First-principles data

According to r²SCAN, the V_Ce^× defect in NiCeSb2 [P4/nmm] (calculated in a cell of 32 atoms) has a density of states N(E) averaged over approximately EF ± 0.4 eV of 1.675 states/eV per atom.
At the r2SCAN+rVV10 level, Cu substituting for Fe in FeIr3 [Pm-3m] (1 in 8) shows a density of states N(E) averaged over approximately EF ± 0.4 eV of 0.937 states/eV per atom, a spin polarisation of the electronic states near the Fermi level of 17.25 %, a net magnetic moment of the simulation cell (spin only) of 26.05 μB and a maximum atom-resolved spin moment of 3.268 μB.